Simulation summary

GGA-PBEsol run on ZnIn2S4 (I41/amd), Li substituting for Zn, 1 in 4 finished: energy of substitution = 0.13 eV
PET-MAD-S 1.6+D3(BJ) (machine-learned potential) run on cubic carbon (C) (Fd-3m, cubic), substitutional B (BC), 1 in every 54 substituted finished: energy of substitution = 0.74 eV
GGA-PBEsol run on rhombohedral dialuminum triselenide (Al2Se3) (R3, rhombohedral), As at the Se position (AsSe) (site 2 of 4), 1 in every 24 substituted finished: energy of substitution = 1.08 eV
GGA-PBEsol run on CaF2-type Ga2Pt, Si at the Ga position (SiGa), 1 in every 16 substituted finished: energy of substitution = 0.05 eV
GGA-PBE run on rhombohedral MgB2TiO6 (R-3, rhombohedral), Ag at the Mg position (AgMg), 1 in every 4 substituted finished: energy of substitution = 6.42 eV
WC run on Ru2GeSi (P21), Rh substituting for Ru (next to 3 Ge, 6 Ru and 4 Si), 1 in 16 (remark: doubtful: it includes the strain energy of another functional's geometry) finished: energy of substitution = -0.24 eV
GGA-PBE run on trigonal HfSiC2 (P3m1, trigonal), Ga at the Si position (GaSi) (site 3 of 3), 1 in every 9 substituted (remark: doubtful: it includes the strain energy of another functional's geometry) finished: energy of substitution = 1.84 eV
PET-OMat-S (machine-learned potential) run on Cd2ZnSeTe2 (P3m1), As substituting for Se, 1 in 4 finished: energy of substitution = 1.50 eV